Calculated properties

When tetragonal Rh₄SrP₃ (space group P4/mmm) is calculated with r2SCAN, the density is 7.390 g/cm³, the mean distance to the nearest neighbour is 2.444 Å, the lattice constant a is 3.922 Å, the lattice constant c is 8.652 Å and the mean distance from the Sr site to its 16 nearest neighbours is 3.380 Å.
We ran r2SCAN on orthorhombic GaInPdRu (space group Pmmm) and found that its density is 10.55 g/cm³, its mean distance to the nearest neighbour is 2.692 Å, its lattice constant a is 3.187 Å, its lattice constant b is 4.340 Å, its lattice constant c is 4.461 Å and its mean distance from the In site to its 14 nearest neighbours is 2.897 Å.
We ran r2SCAN on orthorhombic W₂ZnMo₃V₆ (space group Immm) and found that its density is 9.976 g/cm³, its mean distance to the nearest neighbour is 2.621 Å, its lattice constant a is 4.289 Å, its lattice constant b is 6.126 Å, its lattice constant c is 13.01 Å and its mean distance from the W site to its 8 nearest neighbours is 2.627 Å.
When BSiAsN4 (space group R3) is calculated with HSE06, the density is 3.147 g/cm³, the mean distance to the nearest neighbour is 1.523 Å, the lattice constant a is 4.688 Å, the lattice constant c is 14.13 Å and the mean distance from the As site to its 4 nearest neighbours is 1.765 Å.
We ran r2SCAN on CuAu-ordered Ga₂AsP (space group P4̄m2) and found that its density is 4.747 g/cm³, its mean distance to the nearest neighbour is 2.393 Å, its mean distance from P to its 4 nearest neighbours is 2.379 Å and its mean distance from As to its 4 nearest neighbours is 2.434 Å.
In the lab, HgF2 (Fm-3m) shows a = 5.54 Å (fluorite type). We ran HSE06 on HgF2 (space group Fm-3m) and found that its density is 9.154 g/cm³, its mean distance to the nearest neighbour is 2.413 Å, its lattice constant a is 5.573 Å and its mean distance from Hg to its 8 nearest neighbours is 2.413 Å.
We ran HSE06 on monoclinic Al₄InSb₄As (space group Cm) and found that its density is 4.505 g/cm³, its mean distance to the nearest neighbour is 2.610 Å, its lattice constant a is 14.38 Å, its lattice constant b is 4.343 Å, its lattice constant c is 10.65 Å and its β of the conventional cell is 119.5 °.
When Cr3Si-type RhNb₃ (+1.5% biaxial strain in the (001) plane) is calculated with r2SCAN, the density is 9.098 g/cm³, the mean distance to the nearest neighbour is 2.660 Å, the shortest distance from Nb to its first shell of neighbours is 2.551 Å, the longest distance from Nb to its first shell of neighbours is 3.188 Å and the strain normal to the (001) plane is -0.875 %.